First-principles data

SnSi₅ (P3m1, trigonal), (11-20)-oriented surface, slab thickness 4.0 Å, H-passivated by HSEsol => ionization energy 5.54 eV
ordered PdGe₀.₅Si₀.₅ (Pmc2₁, orthorhombic), (0 1 0)-oriented surface, 12.5 Å thick layer by r2SCAN => vacuum work function 4.33 eV